First-principles data

crystal  space group  method  shear modulus G [GPa]  Young's modulus E [GPa]
Cs2CuSbSe4  Fddd  r²SCAN  6  16
Cu4Co3AlO8  P2/m  r2SCAN+U  77  204